Simulation summary

With dielectric-dependent r2SCAN hybrid on r2SCAN geometries, we obtain for substitutional N on the Si site at the C-core 30° Shockley partial in SiC (carborundum) in F-43m (Burgers vector 1/6⟨112⟩, line along ⟨110⟩, glide plane (111), core structure: glide set, with its core atoms paired along the line, one defect per 12.3 Å of line) (remark: the same calculation in r2SCAN missed its lab check in Si) an E_b to the dislocation (E_b > 0 attractive), E_F at midgap, q_core = 0, q_bulk = +1 of 1.34 eV.